Formula, Symmetry, Functional, Result
rhombohedral K3Ag3BiP, No. 160, SevenNet-0 (machine-learned potential), heat of formation -0.29 eV atom⁻¹
Sc2Al2AsS3, Imm2, r²SCAN, average DOS within approximately ±0.4 eV of the Fermi level 0.505 states/eV per atom; highest Γ-point phonon frequency of the simulation cell 316.0 1/cm; excess enthalpy over a mechanical mixture of I4/mmm Sc4AsS3 and I4/mmm Al4AsS3 96.38 meV atom⁻¹